DFT-r2SCAN predicts that hexagonal V₁₂Mo₃C₁₄ (space group #193) has a formation energy of -0.5 eV per atom.
r2SCAN+rVV10 predicts that monoclinic LaTiSbS₆ (space group #11) has a formation energy of -1.2 eV per atom.